Q: What does hybrid DFT (HSE06) give for tetragonal CsBr3 (I4/mcm)?
A: The calculated band gap is 3.08 eV.

Q: What does GW (G0W0@r2SCAN) give for rhombohedral WMoO6 (R3)?
A: The calculated band gap is 3.81 eV.

Measurements on CuSbSe2 (Pnma) find a band gap of 1.09 eV.
Task: estimate the r2SCAN+D4 result for příbramite (CuSbSe2).
Answer: calculated band gap 0.52 eV

Task: estimate the DFT (r2SCAN) result for orthorhombic Lu2BiGaO6 (Cmc21).
Answer: calculated band gap 3.50 eV

Q: What does hybrid DFT (HSE06) give for perovskite LaTiO2N (Imma)?
A: The calculated band gap is 2.07 eV.

Task: estimate the hybrid DFT (HSE06) result for Ag2PdF6 (P-31m).
Answer: calculated band gap 2.26 eV

Q: What does r2SCAN+rVV10 give for monoclinic Li3BiHgS4 (Cm)?
A: The calculated band gap is 1.61 eV.

Q: What does HSEsol give for Cu2SiP2 (I-42d)?
A: The calculated band gap is 0.00 eV.